First-principles data

scandium palladium telluride (Sc2Pd9Te) in P4/mmm, #123, Pt substituting for Pd (site 4 of 4), 5.56% Pt by SOGGA11 (remark: doubtful) -> density of states within about 0.4 eV of the Fermi level 0.640 states/eV per atom